First-principles data

GGA-PBEsol run on Rh₂YAs₂ in P4/nmm, neutral vacant yttrium site, periodic cell with 30 atoms finished: density of states within about 0.4 eV of the Fermi level = 0.571 states/eV per atom
r²SCAN run on Hf5Ge3 in P63/mcm, In substituting for Hf (8-fold site), 1 in 20 finished: density of states within about 0.4 eV of the Fermi level = 0.493 states/eV per atom